First-principles data

With harmonic transition-state theory on r²SCAN+rVV10//rev-vdW-DF2, we obtain for the reaction Rh(C2H4)2(Cp)* → Rh(C2H4)(Cp)* + C2H4* on Rh(111) precovered with 10.2 O per nm² (slab cell with a surface area of 1.57 nm²) (remark: the same calculation in rev-vdW-DF2 missed its lab check on clean surfaces' barriers; includes a transfer of charge that depends on the cell, and is probably overstated; the slab's lower magnetic state isn't used; may be too fast, as any rise to the separated fragments isn't counted) a 200 °C forward rate constant, log10(k/s⁻¹) of 8.9, a 300 °C forward rate constant, log10(k/s⁻¹) of 9.7 and a 400 °C forward rate constant, log10(k/s⁻¹) of 10.3. Calculations on Al(CH₃)₂F on the (110) surface of tungsten with detailed balance with unit sticking on rev-vdW-DF2 (remark: this method missed its lab check on binding energies; a bond is so stretched that an adsorbate may be little more than its pieces; some starts fell apart, so it may be short-lived) yield a log10 k_des (s⁻¹) at 200 °C of -2.1, a log10 k_des (s⁻¹) at 300 °C of 1.5 and a log10 k_des (s⁻¹) at 400 °C of 4.0. With r²SCAN (VASP), we obtain for lithium interstitial at an intrinsic-type stacking fault with (111) fault plane in cubic GaAs (gallium arsenide) (space group #216) (in the q = +1 charge state) (remark: a relaxation didn't converge) a QTAIM charge of Li at the energetically most favorable site in the fault of 0.9 e, a d_min(Li–As) at the minimum-energy site in the fault of 2.660 Å, a lithium Bader net charge away from the fault (bulk-like site) of 0.9 e and a smallest lithium–arsenic separation well away from the fault of 2.501 Å. Calculations on a stack of α-In2Se3-type In2S3 (fourfold side down), α-In2Se3-type In2S3 (fourfold side up) and α-In2Se3-type In2S3 (fourfold side up) (bottom to top) in AbBcA BaCcB CbAaC stacking (atomic planes listed from the bottom, A/B/C for anions and a/b/c for cations) with r²SCAN+rVV10 (remark: not checked against measurements; rough, as the gap is nearly or fully closed) yield a theoretical energy band gap of 0.07 eV. Calculations on the aqueous-phase redox equilibrium [Fe(C₂O₄)(H₂O)₄]⁺ + e⁻ ⇌ [Fe(C₂O₄)(H₂O)₄]⁰ (ligand, in any protonation state: oxalate) with LC-ωPBE-D3(BJ)/SMD//B3LYP-D4 with no outer waters and a literature proton hydration energy (remark: the same calculation in ωB97M-V/SMD missed its lab check; the method's mean absolute error on like measurements is 0.44 V) yield a standard reduction potential vs. SHE of 1.19 V. Calculations on the etch step *TaBr3 + *Br → TaBr4(g) (the Ta is an adatom, and takes Br from the terrace) on Ta(110) with its terrace covered by 3.3 Br per nm² (1.23 nm² slab cell) with RPBE//r²SCAN+rVV10 (remark: not checked against measurements) yield an E_rxn to the adsorbed product (lowest-energy configuration found) of 0.06 eV. With ωB97M-V//ωB97X-D3(BJ), we obtain for gaseous SnMe2(CF3) (name: dimethyl(trifluoromethyl)tin) a proportion of Sn 5p character in the extra electron's orbital in the optimised anion structure of 52 %, a proportion of Sn 5s character in the extra electron's orbital in the optimised anion structure of 24 %, a proportion of C 2p character in the extra electron's orbital in the optimised anion structure of 14 %, a proportion of H 1s character in the extra electron's orbital in the optimised anion structure of 4 % and an rms radius of the anion orbital holding the extra electron after geometry relaxation of 2.0 Å. With rev-vdW-DF2, we obtain for CH2CC adsorbed on Si-terminated NbSi2(10-12) a minimum adsorbate–surface C–Si distance of 1.89 Å, a minimum adsorbate–surface C–Nb distance of 2.30 Å, a minimum adsorbate–surface H–Nb distance of 2.21 Å, a longest C–C bond in the adsorbed species of 1.44 Å and a r_max(C–H), adsorbate-internal bonds of 1.13 Å.